First-principles data

formula & space group & system & functional & D(E) averaged from about 0.4 eV below to about 0.4 eV above E$_F$ [states/eV per atom] \\
\hline
MoSb$_2$ & Pnnm, no. 58 & on the lattice of CrSb2 & WC & 0.821 \\